Compound; Symmetry; System; Functional; Elastic strain energy [meV/atom]; Average in-plane stress (tensile positive) [GPa]
orthorhombic LaSO; Cmce, #64; -2.4% (010) biaxial strain; r²SCAN; 12.58; -4.347
tetragonal TiVO₄; I-4m2, #119; -1.5% (001) biaxial strain; PET-OMat-S (machine-learned potential); 4.302; -3.922